Calculated properties

[PET-OMat-S (machine-learned potential)] Ta6AgAu3 (Amm2): v_t (polycrystal) = 1.944 km/s, Debye temperature (elastic) = 248.7 K
[PBEsol] HgIn2SeTe3 (P1): v_t (polycrystal) = 1.485 km/s, Debye temperature (elastic) = 153.6 K
[MACE-MPA-0 (machine-learned potential)] hexagonal Co9NiIr2 (P-62m): v_t (polycrystal) = 3.028 km/s, Debye temperature (elastic) = 443.8 K
[PBEsol] monoclinic Li2SrI4 (C2/m): v_t (polycrystal) = 1.039 km/s, Debye temperature (elastic) = 103.6 K
[r2SCAN] monoclinic GeSi5 (P2/m): v_t (polycrystal) = 4.849 km/s, Debye temperature (elastic) = 582.8 K
[PBEsol] triclinic Ag2Zn2In2TeSe5 (P1): v_t (polycrystal) = 1.753 km/s, Debye temperature (elastic) = 197.0 K
[PBEsol] Sc5P4As (Immm): v_t (polycrystal) = 4.108 km/s, Debye temperature (elastic) = 513.4 K
[PBEsol] monoclinic Au2SiS3 (Cc): v_t (polycrystal) = 1.397 km/s, Debye temperature (elastic) = 167.3 K